| formula | symmetry | system | measured | theory | remark | specific surface energy [J m-2] |
|---|---|---|---|---|---|---|
| SiO2 (silicon(IV) oxide) | Pna2_1, orthorhombic | (010) surface, 10.6 Å slab | SiO2 (amorphous): mean surface energy 0.259 J/m² (296 K, surface in air, HF solution calorimetry) | GGA-PBE | doubtful: it includes the strain energy of another functional's geometry | 1.8 |
| (001) NaCl-type gadolinium monoantimonide surface | - | 15.3 Å slab | - | MACE-MPA-0 (machine-learned potential) | - | 0.6 |
| δ-WN | P-6m2 | (11-20) surface, 7.2 Å film | - | GGA-PBE | - | 1.8 |
| (001) CoFe surface | P2/c, monoclinic | 8.0 Å slab | - | PET-OMat-S (machine-learned potential) | - | 2.5 |
| AgCrTe2 | R3m | (11-20) surface, 8.2 Å film | - | MACE-MPA-0 (machine-learned potential) | - | 0.3 |
| (11-20) ordered In0.5Al0.5Sb surface | R3m, rhombohedral | 9.0 Å slab | - | GGA-PBEsol | - | 0.5 |
| Sc2Ni2In | P4/mbm | (100) surface, 7.1 Å film | - | PET-OMat-S (machine-learned potential) | - | 1.4 |
| (11-20) ordered Ga0.6Al0.4P surface | R3m, rhombohedral | 5.8 Å slab | - | r2SCAN+D3(BJ) | doubtful: it includes the strain energy of another functional's geometry | 1.2 |